Calculated properties

Task: estimate the r²SCAN+rVV10 result for Re incorporated on the Sb sublattice in stibnite antimony trisulfide (Wyckoff 4c, CN = 6 (S), d_avg = 2.84 Å) (remark: this charge state isn't settled).
Answer: closest rhenium–sulfur distance, charge state +5 2.23 Å, Re displacement from the ideal lattice site, charge state +5 0.31 Å, closest rhenium–sulfur distance, charge state +4 2.33 Å, Re displacement from the ideal lattice site, charge state +4 0.31 Å, closest rhenium–sulfur distance, charge state +3 2.39 Å and Re displacement from the ideal lattice site, charge state +3 0.33 Å